Computed values

[r2SCAN+rVV10] Pnnm CuSe2(101) on Pna21 ZnCl2(010): shortest interfacial contact distance = 2.47 angstrom, interface dipole potential = -1.00 eV
[r2SCAN+rVV10] Nb₅Te₄(100) (I4/m) grown on PbTi₃O₇(001) (P2₁/m), fit 2: shortest interfacial contact distance = 2.05 angstrom, interface dipole potential = 0.769 eV
[r2SCAN+rVV10] Zr₂InN(0001) (P6₃/mmc) grown on La₂Si₂O₇(011) (P2₁/c): shortest interfacial contact distance = 2.09 angstrom, interface dipole potential = 3.16 eV
[r2SCAN+rVV10] TaIr₃(110) (Pm-3m) grown on PtP₂(100) (Pa-3), fit 3: shortest interfacial contact distance = 2.20 angstrom, interface dipole potential = -0.985 eV